Calculated properties

Mn3FeCo2Ni6 in Pmm2, -1% biaxial strain in the (001) plane by r²SCAN (remark: doubtful: it relaxed to a cell whose proportions differ from the given one's by over 8%) => magnetic moment 1.8 μB per atom